Simulation summary

Compound; Symmetry; Case; Method; Remark; Result
Al2 As5 Ga3; I-4m2, no. 119; -; PET-MAD-S 1.6 (machine-learned potential); -; atomic volume 22.9 Å³ per atom
B2 Cd1 Te4; I422, no. 97; -; PET-OMat-S (machine-learned potential); -; atomic volume 26.3 Å³ per atom
Cd1 Mg1 Se1 Te1; Pmn2_1, no. 31; same cell size and shape as HgMgSeTe; PBEsol; -; "hole effective mass m_h* harmonically averaged over directions 0.480 m0; G_VRH 14.31 GPa; polycrystalline Young's modulus (Hill) 38.55 GPa; Poisson's ratio (Voigt–Reuss–Hill average) 0.347; longitudinal acoustic velocity (polycrystalline average) 3.604 km s⁻¹"
Ba2Sr2Se3Te; I4/mmm; at 4 GPa; TM; -; average electron effective mass 0.36 m0
Fe1 Pd1 Zr2; P4/mmm, no. 123; spin spiral with a rotation angle of 120°; r2SCAN; doubtful; "highest spin magnetic moment among all atomic sites 1.897 μB; ΔE vs. the FM-start solution 187.6 meV per Fe atom"
Ca2 In1 Ir1 O6; C2/m, no. 12; -; LDA; -; "degree of spin polarisation around E_F -32.63 %; highest spin magnetic moment among all atomic sites 0.751 μB"
S1 Se2 Zn3; P3m1, no. 156; -; TPSS; -; hole effective mass m_h* harmonically averaged over directions 0.360 m0
Br4 Cl1 In1 Tl2; I4mm, no. 107; -; PET-OMat-S (machine-learned potential); doubtful: it relaxed to a cell whose proportions differ from the given one's by over 8%; atomic volume 42.1 Å³ per atom
H2 I1 La1; R-3m, no. 166; -; PBEsol+D3(BJ); -; "elastic modulus C13 13.02 GPa; elastic modulus C33 61.31 GPa; elastic modulus C44 16.30 GPa; Poisson's ratio (Voigt–Reuss–Hill average) 0.234"
NaC9H7O7; P-1, no. 2; uniaxial strain ∥ [001]: -1.5%, transverse dimensions constant; DD-r2SCANH; -; computed bandgap 6.17 eV
In1 O6 V2; C2/m, no. 12; biaxially strained by +1.5% in the (001) plane; r2SCAN; -; computed bandgap 0.00 eV
Pt7Co4; P-1; -; PBEsol; doubtful: the average over energy may be far from the value at the Fermi level itself, and can even change the other way; density of states within about 0.4 eV of the Fermi energy 1.173 states/eV per atom